Formula; Space group; Case; Theory; Remark; Result
ferroelectric orthorhombic HfO₂; -; pair made of interstitial H and a Sc substitutional on Hf (Hᵢ–Sc_Hf), in its lowest form at each charge; DD-r2SCAN; not checked against measurements; "Ω_rel at q = 0 1.6 Å^3; dE_f/dε for biaxial strain in the (001) plane, tension positive, q = 0 -17 meV/%; strain derivative of the defect formation energy under uniaxial tension along [100], charge state 0 -5 meV/%"
amorphous Ga2O3; -; "Ga atom (with a share of the trapped electrons; neighbours O at 1.87, 1.90 and 1.97 Å; nearest metal Ga at 2.49 Å; 1.63 Å from the defect) at an O vacancy (charge 0; the missing O was bonded to 2 Ga; nearest metals Ga at 1.4 Å, Ga at 1.6 Å, Ga at 2.7 Å, Ga at 3.6 Å and Ga at 3.6 Å)"; HSE06 on r2SCAN geometries; "such values missed their lab check; a learned potential made the glass; the sign means little, as η is near 1"; "⁷¹Ga quadrupole coupling constant (C_Q) 27.8 MHz; electric field gradient asymmetry parameter 0.99"
α-cristobalite SiO₂(101) surface with 4.9 single silanol groups/nm²; -; "reaction O-Ta(NMe2)4* + H2O + H2O → O-Ta(NMe2)3(OH)* + HNMe2 + H2O (co-reactant's ligand exchange; following O-H* + Ta(NMe2)5 → O-Ta(NMe2)4* + HNMe2; the grafted Ta is bonded to one O of the surface), 1.63 nm² cell"; r2SCAN+rVV10; -; transition-state ν_imag (lower bound) 363 cm-1
amorphous indium zinc oxide with an atomic In:Zn ratio of 2:1; -; "O atom (bonded to 3 In and 1 Zn; 2.80 Å from the defect) at an O vacancy holding one H (charge +1; as H on metal; the missing O was bonded to 2 In and 2 Zn; nearest metals Zn at 1.8 Å, Zn at 2.0 Å, In at 2.1 Å, In at 3.0 Å and In at 3.7 Å)"; r2SCAN meta-GGA; "such values missed their lab check; a learned potential made the glass; includes a lasting rearrangement of the glass; the sign means little, as η is near 1"; "¹⁷O quadrupolar coupling constant C_Q -2.82 MHz; electric field gradient asymmetry parameter 0.99"
ferroelectric orthorhombic (Pca2_1) HfO₂ with 3.12% uncompensated oxygen vacancies (per O site); -; (111) film at +2% biaxial strain, Hf32O62 cell, uniform polarization reversal with oxygen crossing the cation planes, through Pbcm; r2SCAN meta-GGA; "the same calculation in r2SCAN+rVV10 missed its lab check; real films switch at far lower fields"; "intrinsic coercive field from max. dE/dP along the path, forward switching 18.0 MV/cm; intrinsic E_c from the steepest slope of the path (backward) 18.0 MV/cm"
Ni(111) with a single adatom; -; reaction Ni* + 4 CO(g) → Ni(CO)4(g) at the added Ni atom (originally bonded to 3 Ni), 1.30 nm² cell; r2SCAN+rVV10; not checked against measurements; overall reaction energy per removed atom -4.27 eV
hexagonal BN; -; pair made of a C substitutional on B and an Al substitutional on B (CB–AlB), at the measured lattice, charge 0, spin 1/2, about C1 symmetry, nucleus: N with 1 C at 1.43 Å and 2 B at 1.45 to 1.49 Å, 1.43 Å from the atom with the most spin; PBEsol on HSE06 geometries; -; "¹⁴N isotropic hyperfine coupling constant -3.25 MHz; dipolar hyperfine coupling T of ¹⁴N (A∥ = A_iso + 2T) 0.93 MHz; C_Q(¹⁴N) 2.28 MHz; local spin population from Voronoi analysis 0.025 electrons"
diamond-cubic Ge; Fd-3m; Sn on Ge's site next to a vacancy of Ge, in its lowest form at each charge; DD-r2SCAN; -; "relaxation volume ΔV_rel of the -2 charge state, Fermi energy at the valence band edge -14.1 Å^3; relaxation volume in charge state -2 with the Fermi level at the conduction band minimum -29.6 Å^3; biaxial strain coefficient of the formation energy ((001) plane, tensile strain positive) in charge state -2, Fermi energy at the valence-band maximum 85 meV/%; strain derivative of the defect formation energy for uniaxial stress along [110] (tensile strain positive), charge state -2, E_F at the VBM, minimum over defect orientations -33 meV/%; max. dE_f/dε over orientations (uniaxial stress ∥ [110], tensile ε > 0, q = -2, E_F = E_VBM) 116 meV/%"
short-circuited Mo(110)/Pca2_1-HfO₂(001)/Mo(110) heterostructure; -; 8 cation planes thick, bcc Mo strained to fit the film, abrupt single-domain model, polarization counted from cubic fluorite, with 1/2 O removed and 1/2 N added for each outermost cation at its top interface, polarized toward the top interface; PBEsol on r2SCAN+rVV10 geometries; not checked against measurements; out-of-plane electric field in the film (negative when opposite to the polarization) -1.3 MV/cm
monoclinic ZnGaInO₄; #10; pair made of a native O interstitial and a Hf substitutional on In (Oᵢ–Hf_In), with its cations ordered, on the In site with 6 O neighbours at a mean 2.19 Å, net spin 0 μB at charge +1 and 1 μB at charge 0, in a metastable form at charge +1; DD-r2SCAN; "a lower electronic state was found; one charge is never the lowest (negative U); from an extrapolated curve; such barriers missed their lab check, and real ones can be far lower"; "Marcus electron-capture barrier, q = +1 0.30 eV; Marcus barrier height for hole trapping at the defect with charge 0 0.00 eV"
wurtzite AlN; -; pair made of a Zr substitutional on Al and a B substitutional on Al (ZrAl–BAl), charge -1, spin 1, about Cs symmetry, nucleus: B with 3 N at 1.45 to 1.54 Å, part of the defect, 2.98 Å from the atom with the most spin; PBEsol on HSE06 geometries; sensitive to the k-mesh; "isotropic ¹¹B hyperfine coupling constant 23.5 MHz; ¹¹B anisotropic hyperfine constant b (A∥ = a + 2b) 1.41 MHz; e²qQ/h for ¹¹B 3.25 MHz; local spin population from Voronoi analysis 0.023 electrons"
4H-SiC; P63mc; Si on C's site next to interstitial N, 4H polytype, charge +1, C1 symmetry, local vibrational mode: the 2nd highest of 5, in a phonon gap; r2SCAN meta-GGA; -; "fraction of the mode's kinetic energy on a C atom 2.10 Å from the defect's Si atom 0.33; mode kinetic energy fraction on the defect Si 0.13; fractional contribution to the mode kinetic energy from a C atom in the neighbourhood of the defect 0.08; fractional contribution to the mode kinetic energy from one Si neighbor 2.10 Å from the defect's Si 0.06; fraction of the mode's kinetic energy on a Si atom 1.69 Å from the defect's N atom 0.03"
V_O–2H complex near the interface of SiO₂ on the polar GaN faces; -; 1.4 Å into the amorphous SiO2 from interface 2, the N face, (000-1), of GaN against SiO2; HSE06 hybrid DFT; "one site in one model; includes a wider rearrangement of the stack; not checked against measurements"; passivation reaction energy E_r (products minus reactants) using H₂ molecules as the reference, with the Fermi level halfway between the GaN band edges 0.03 eV
a single Ti adatom at an A step (with a square microfacet) of Al(111); -; -; GGA-PBEsol; "the same calculation in r2SCAN+rVV10 missed its lab check on barriers; the adatom is metastable, as it's lower once it enters or rearranges the surface"; "hop barrier on the terrace at the top of the step 0.109 eV; barrier to adatom hopping along the ascending step edge, on the lower terrace side 0.359 eV; activation energy for hopping down over the step edge, starting at the upper edge 1.021 eV; Schwoebel barrier for hopping over the step edge (descent saddle less terrace saddle) 0.810 eV; step-down diffusion barrier via atomic exchange, relative to the upper-edge site 0.002 eV; Ehrlich–Schwöbel barrier via atomic exchange (saddle-point energy at the step minus that on the terrace) -0.210 eV"
amorphous gallium zinc oxide with an atomic Ga:Zn ratio of 5:1; -; "Ga atom (neighbours O at 1.86, 1.90 and 1.91 Å; H at 1.54 Å; nearest metal Zn at 3.09 Å; 1.54 Å from the defect) at interstitial H (charge -1; as H on metal; nearest metals Ga at 1.5 Å, Ga at 2.7 Å, Ga at 2.8 Å, Ga at 3.2 Å and Zn at 3.4 Å)"; LAK ΔSCF on r2SCAN geometries; "not checked against measurements; a learned potential made the glass; usually not the lowest form at this charge; without the cell's charged background, about 0.2 eV higher per unit of positive charge"; Ga 2p core-level binding energy shift relative to the Ga average in the defect-free film 0.12 eV
Ti/Rh(111) (single adatom); -; -; transition-state theory on PBEsol; the same calculation in r2SCAN+rVV10 missed its lab check on barriers; "site-to-site jump frequency per path along the easiest direction at 25 °C 1.5e+07 s⁻¹; site-to-site jump frequency per path along the easiest direction at 100 °C 1.8e+08 s⁻¹; site-to-site jump frequency per path along the easiest direction at 250 °C 2.9e+09 s⁻¹; site-to-site jump frequency per path along the easiest direction at 400 °C 1.4e+10 s⁻¹"
antiferroelectric ZrPbO₃; -; interstitial As (Asᵢ); r2SCAN with HSE06 band edges; "a lower state may be missing; an unsure finite-size correction"; "zero-phonon line for electron capture in charge state +5 2.00 eV; reorganization energy for electron capture by the q = +5 defect 0.84 eV; average phonon energy ⟨ħω⟩ for electron trapping at a defect of charge +5 59 meV; S (Huang–Rhys, lower bound) for e⁻ capture at q = +5 14.2; classical ΔE_b for nonradiative electron capture at charge +5 0.40 eV; emission FWHM at 300 K for electron capture in charge state +5 0.58 eV"
C54-TiSi₂(001), restructured from the clean surface, after adsorbing 5.1 I per nm²; -; reaction I(g) → I(surface), 1.57 nm² cell; r2SCAN+rVV10; "not checked against measurements; a rebuilt layer, which a real surface needn't reach"; avg. reaction energy, zero to current coverage -3.14 eV
near-interface O interstitial in HfO₂/Si(001); -; 0.5 Å into the amorphous HfO2 from interface 1, the upper (001) face of Si against HfO2, bonded to 1 Hf + 2 Si at charge 0, bonded to 1 Hf + 1 Si at charge -2, Fermi level at the VBM of Si, against O2 molecules; HISS; "one site in one model; its rebonding leaves an atom further out short of a bond; not converged with the cell's size; not checked against measurements"; ΔE_f, charge state -1 -0.21 eV
step CO₂* → CO* + O* on CO-precovered NiSi(111) (Ni/Si termination, 8.6 CO nm⁻²); -; 1.16 nm² cell; r2SCAN+rVV10//rev-vdW-DF2; the same calculation in rev-vdW-DF2 missed its lab check on clean surfaces' barriers; ΔΔE_TS (covered − clean, each vs. gas phase) 0.47 eV
β-Si₃N₄(101̄0) (4.5 NH₂/nm², 4.5 NH/nm²); -; "surface N atom (bonded to 2 H and Si, and to B of the adsorbate; donating 2 H bonds to N; 0.1 Å above the adsorbate-free surface's top heavy atom) beside intact adsorbed BCl3, coverage 0.76 per nm²"; HSE06 ΔSCF on r2SCAN+rVV10 geometries; its lab check passed, but had no case like this; "N 1s BE (vs. E_vac of the adsorbate-free surface, one-point calibration to experiment) 403.87 eV; E_B(N 1s) − E_B(substrate N 1s) 2.46 eV"
the product complex of the gas-phase ligand exchange Hf(N(CH3)2)4 + Si2H6 → HfH(N(CH3)2)3 + CH3N(CH3)SiH2SiH3; -; singlet; ωB97M-V//ωB97X-D3(BJ); not checked against measurements; enthalpy relative to the separated reactants at 298 K -3.4 kJ mol⁻¹
TaB2; P6/mmm; Cd migration by the vacancy mechanism, on Ta's site, paired with a vacancy of Ta; optB86b-vdW on r2SCAN geometries; "the same calculation in r2SCAN missed its lab check; a structure wasn't relaxed in its final electronic state"; activation energy for diffusion with a frozen-in vacancy concentration 5.86 eV
surface reaction Ir(hfac)(CO)₂* -> Ir(hfac)(CO)* + CO* over the (111) facet of Ir precovered with 11.2 Al per nm²; -; 1.61 nm² cell, hfac: hexafluoroacetylacetonate; harmonic transition-state theory on rev-vdW-DF2; "this method missed its lab check on clean surfaces' barriers; the surface itself rearranges; the search may have missed a lower arrangement of the layer; may be too fast, as any rise to the separated fragments isn't counted"; log10 of the probability of reaction per surface impingement from the gas at 300 °C 0.0